Calculated properties

PBEsol predicts that Al3Pd2Sc3Si (space group P31m, trigonal) has a DOS within ~0.4 eV of EF of 0.487 states/eV per atom.

MS-B86bl gives neutral Ni(Hf) in NiZr3Hf3Sb2 (space group P31m, trigonal) (27-atom host supercell) a DOS within ~0.4 eV of EF of 0.701 states/eV per atom.

HISS gives a (100) slab of CdPb4Te5 (space group C2/m, monoclinic) (d_slab = 7.7 Å) a calculated minimum direct band gap of 1.146 eV.

HSE06 gives Pd6CoMn (space group P4/mmm, tetragonal) a DOS within ~0.4 eV of EF of 0.501 states/eV per atom, a spin polarization near the Fermi level of -49.31 % and a largest single-site spin moment (m_max) of 4.422 Bohr magnetons.

r²SCAN+rVV10 predicts that La5Ag4Cu (space group P4/mmm) has a DOS within ~0.2 eV of EF of 0.885 states/eV per atom.

HSE06 predicts that Ag4Zn (space group C2/m) (remark: doubtful: it includes the strain energy of another functional's geometry) has a formation enthalpy of -0.02 eV per atom.

HSE06 predicts that a (010) slab of Mo3Ti2Si3 (space group Ibam, orthorhombic) (d_slab = 9.7 Å) has a vacuum work function of 4.65 eV.

r2SCAN gives a (100) slab of CuRh2W (space group I4/mmm, tetragonal) (d_slab = 9.6 Å) an average nearest-neighbor distance ⟨dNN⟩ of 2.578 Å, a geometric slab thickness excluding atomic radii of 7.818 Å and a shortest interatomic distance of 2.517 Å.